DFT results

the reaction Ti(CH3CH(CH3)O)2N* + H* → Ti(CH3CH(CH3)O)N* + CH3CH(CH3)OH* on N/Ti-terminated TiN(100); harmonic transition-state theory on r2SCAN+rVV10//rev-vdW-DF2 (remark: the same calculation in rev-vdW-DF2 missed its lab check on barriers; the saddle is only one stage's, and another may be higher; a lower minimum than the products' lies just after the saddle; DFT didn't follow the whole path); lg(k_rev/s⁻¹) at 300 °C, site-normalised, unit coverages: 10.8
BCl⁻ formation through loss of neutral NH3 in DEA to gaseous BCl(NH3); r2SCAN-D4//ωB97X-D3(BJ) (remark: not checked against measurements); 0 K thermochemical threshold energy: 0.15 eV
clean (110) surface of tungsten, tetrakis(ethylmethylamido)hafnium adsorbed on a full inhibitor layer of (dimethylamino)trimethylsilane (bound by SiMe3(NMe2) → SiC5H14N* + ½ H2; 2.0 per nm²), lateral cell area 1.48 nm², under 10 Pa of gas; transition-state theory on rev-vdW-DF2//r2SCAN+rVV10 (remark: not checked against measurements; its electronic state is in doubt; with estimated vibrations); log10 of the equilibrium fractional coverage by the intact molecule at 250 °C, ignoring reactions: -10.9
a-SiCN:H with 39 at.% H (modeled as Si36N22C28H54), one NO molecule, single-cell bottleneck, center-to-nearest-atom distance 2.06 Å in the pristine glass, closest approach 2.21 Å between N and H; rev-vdW-DF2 on r2SCAN+rVV10 geometries (remark: not checked against measurements; the glass is a bond-switching model; the search can miss sites where the gas takes an electron or reacts; the barrier is only a lower bound for its path; the top is approximate, as no saddle converged); ETS − E_gas for permeation (TS: highest point of the easiest path through the glass, gas: free-gas reference state): -0.03 eV; activation energy for diffusion, from the most stable site to the top of the easiest path through the glass: 0.29 eV
reaction of SiH2I2 with SiH4 to form SiH3SiHI2 and H2 in the gas phase; ωB97X-D3(BJ); ΔrS(298 K, 1 bar): -11.7 J/(mol K); reaction zero-point energy change ΔE_ZPE: -11.2 kJ/mol
InGaZnO4 in P2/m, Zn on Ga's site, with its cations ordered, in its lowest form at each charge; HSE06 (remark: the supercell may bias an open shell's anisotropy; not checked against measurements); ΔE_form at ε_vol = -1.5% (hydrostatic), q = +1, EF at VBM: 107 meV; ΔE_form at ε_vol = +1.5% (hydrostatic), q = +1, EF at VBM: -114 meV; ΔE_form (-2% biaxial strain, (001) plane, q = +1, EF at VBM): 67 meV; ΔE_form (+2% biaxial strain, (001) plane, q = +1, EF at VBM): -47 meV; formation energy relative to the unstrained crystal at -1% strain under [100] uniaxial stress, charge +1, Fermi energy at the valence band edge: -1 meV; formation energy relative to the unstrained crystal at +1% strain under [100] uniaxial stress, charge +1, Fermi energy at the valence band edge: 0 meV
amorphous Al2O3 film surface with an areal OH density of 7.2/nm², MoOF4 adsorbed, surface cell area 1.11 nm²; r2SCAN+rVV10 (remark: one patch of a glass that a learned potential made; the reference surface relaxed to a lower form; the slab has a lower form); adsorption-induced change in cell dipole moment, positive with the positive end outward: -0.60 e Å; zero-point energy (ZPE) contribution to the adsorption energy: 0.03 eV; harmonic adsorption entropy at 250 °C and 1 bar: -183 J/(mol K)
the reaction C6H6* → cyclo[CCHCHCHCHCH]* + H* on Ir(111); rev-vdW-DF2; d(C–H) at the transition state for the bond being cleaved: 1.58 angstrom; magnitude of the TS imaginary frequency with the slab atoms held fixed: 874 cm⁻¹; transition-state net Bader charge of the adsorbate: -0.13 e; ZPE difference between transition state and initial state: -0.17 eV
gas-phase protolysis MoH2Cp2 + N2H4 → MoH2(NH2NH)Cp + CpH; PBE0-D3(BJ)//ωB97X-D3(BJ) (remark: the same calculation in ωB97M-V missed its lab check on transition metals' reaction enthalpies); enthalpy of reaction at 298 K: 147.5 kJ/mol
aqueous cleavage of the Si-Si bond of Si(OH)-Si at a corner of a ten-atom cage cut from silicon and capped with H, as on a (111) face (a cluster model of silicon) by F⁻, with 3 extra explicit water molecules and 1 M etchant, via an associative route; PBE0-D3(BJ)/SMD//B3LYP-D4 (remark: this method missed its lab check); relative Gibbs energy of the pre-reactive complex (25 °C, separated reactants as zero): 15.9 kJ/mol; G_rel of the 1st TS (forming Si–F bond, 25 °C, zero at separated reactants): 50.1 kJ/mol; G(first intermediate, adduct) − G(separated reactants) at 25 °C: 40.1 kJ/mol; relative Gibbs energy ΔG of INT2 (bond cleaved, incoming group bound to the central atom, 25 °C, separated reactants as zero): 58.4 kJ/mol; ΔG‡ for H transfer via TS3 measured from the separated reactants at 25 °C: 70.0 kJ/mol; Gibbs free energy of the product complex relative to the separated reactants at 25 °C: -23.6 kJ/mol
InP in F-43m, under a constant hydrostatic pressure of 8 GPa, in tension along [100], other stresses relaxed, stress and strain counted from the hydrostatic state; r²SCAN; length of the most stretched In–P bond at 12.5% tensile strain: 2.514 angstrom; length of the most stretched In–P bond at 15% tensile strain: 2.526 angstrom; length of the most stretched In–P bond at 17.5% tensile strain: 2.539 angstrom
aqueous cleavage of the Si-O bond of Si(OH)3-OB(OH)3⁻ (a cluster model of borosilicate glass) by HF with H3O⁺, 3 extra explicit H2O, [preassociated etchant] = 1 M, associative mechanism; ωB97M-V/C-PCM//B3LYP-D4 (remark: this method missed its lab check; in ωB97M-V/SMD it lies below a neighboring minimum, so is no barrier from that side); ΔG of TS2 vs. separated reactants (H transfer, 25 °C): -29.1 kJ/mol; fourth transition-state free energy with respect to infinitely separated reactants (hydrogen transfer, 25 °C): -33.5 kJ/mol
fluorinated β-Ga2O3 (010) surface with an F coverage of 11.6 nm⁻², ligand transfer F* + Ga(CH3)3 → CH3* + GaF(CH3)2, which hands CH3 to a top Ga atom (originally bonded to 3 F and 2 O), 1.37 nm² supercell; rev-vdW-DF2//r2SCAN+rVV10 (remark: not checked against measurements; the product has a lower form; the surface is metastable, as it has a lower form); overall reaction energy, separated reactants to separated products: 0.15 eV; energy to desorb the gaseous product: 2.51 eV
Ta in Im-3m, Sn on Ta's site; LAK + defect scattering theory; specific residual resistivity (dilute limit): 7.80 μΩ cm per at.%
single O2 molecule on freestanding graphene with a pore formed by removing one six-carbon ring and substituting N for the 6 edge atoms; rev-vdW-DF2 on r2SCAN+rVV10 geometries (remark: r2SCAN+rVV10 missed its lab check on the few such cases measured; one such state, which may not be the lowest); energy relative to the free gas (dissociated and chemisorbed): -0.173 eV
the gas-phase dissociative ionization e⁻ + CHF2OCH3 → CH3OCF2⁺ + H + 2 e⁻, parent molecule: difluoromethyl methyl ether; PBE0-D3(BJ)//ωB97X-D3(BJ); 0 K thermochemical threshold energy: 11.46 eV
gas-phase reaction SeCl2 + H2O → SeCl(OH) + HCl; transition-state theory on r2SCAN-D4//PBE0-D3(BJ) (remark: not checked against measurements; the barrier from the reactants' complex may be much higher); decadic logarithm of the rate per molecule (s⁻¹) at T = 200 °C with 100 Pa of the co-reactant: -4.6; decadic logarithm of the rate per molecule (s⁻¹) at T = 300 °C with 100 Pa of the co-reactant: -3.4; decadic logarithm of the rate per molecule (s⁻¹) at T = 400 °C with 100 Pa of the co-reactant: -2.5
Pca2₁ ZrO2 with 3.12% Sr on cation sites, compensated by vacancies on 1.56% of O sites, (111)-oriented film at -1% epitaxial strain, biaxial, one Zr31SrO63 special quasirandom structure, uniform switching in which polar layers become spacers and vice versa; r2SCAN+rVV10; V/N_cation at the transition state: 34.02 Å3; calculated band gap Eg (at the transition state): 4.11 eV
amorphous HfO2 with 6.7 OH per nm², reaction OH* + aniline → NHPh* + H2O, 1.19 nm² cell, gas at 10 Pa; transition-state theory on ωB97M-V//r2SCAN+rVV10 (remark: r2SCAN+rVV10 missed its lab check on sticking probabilities; one patch of a glass that a learned potential made); log10 of net reaction events per site per second at 150 °C, disregarding competing reactions: -2.3; log10 of net reaction events per site per second at 250 °C, disregarding competing reactions: 0.6; log10 of net reaction events per site per second at 350 °C, disregarding competing reactions: 1.0; log10 of net reaction events per site per second at 450 °C, disregarding competing reactions: 1.0
gas-phase reaction LaCl3 → LaCl2 + Cl; a collision-limit estimate on PBE0-D3(BJ) (remark: not checked against measurements); log10 of the upper limit to the high-pressure-limit rate constant (s⁻¹) at 200 °C: -40.1; log10 of the upper limit to the high-pressure-limit rate constant (s⁻¹) at 300 °C: -30.2; log10 of the upper limit to the high-pressure-limit rate constant (s⁻¹) at 400 °C: -23.2
the reaction SiFCH3* → SiCH3* + F* on Si-terminated tetragonal WSi2(112); optB88-vdW//rev-vdW-DF2 (remark: not checked against measurements); ΔEr (each adsorbed species calculated separately): -0.27 eV
Ru(0001), with a quarter layer of O in hcp hollows (2×2), C atom (bonded to O and 2 C; one of 2 alike) of intact adsorbed acetylacetone (enol), coverage 0.99 per nm²; r2SCAN ΔSCF on r2SCAN+rVV10 geometries (remark: its lab check passed, but had no case like this); BE(C 1s) relative to the Fermi edge with single-line experimental calibration: 285.87 eV
amorphous In-Ga-Zn-O (In:Ga:Zn = 5:1:3), O atom (neighbours Zn at 2.02 Å (which has 4 O), Zn at 2.06 Å (4 O), In at 2.20 Å (6 O)), pristine, quenched model 3, 1 eV broadening, energies calibrated against the measured ZnO peak; LAK with a full core hole on r2SCAN geometries (remark: such values missed their lab check; a learned potential made the glass); onset energy of the oxygen K-edge NEXAFS spectrum at the 0.25 Mb level: 530.78 eV; center of gravity of the O K-edge absorption from 528 to 548 eV: 538.21 eV; 1st peak energy in O K-XANES (of 3 peaks): 533.0 eV; O K-edge NEXAFS peak energy (2nd peak out of 3): 536.6 eV; O K-edge photoabsorption peak location (no. 3 of 3): 541.1 eV
NH2 adsorbed on AlN(0001), with NH2 on three in four of the top Al atoms and NH3 on the rest, adsorbed as the whole molecule, 1.00 per square nanometre; r2SCAN+rVV10 (remark: the slab has an unscreened polarization field); energy cost of deforming the surface to its adsorbed geometry: 0.04 eV; molecular deformation energy on adsorption: 0.00 eV; interaction energy between the deformed adsorbate and the deformed surface: -0.27 eV; Ec^nl contribution to E_ads: -0.09 eV; ΔZPE_ads: 0.07 eV; highest harmonic wavenumber of the adsorbate: 3462 cm⁻¹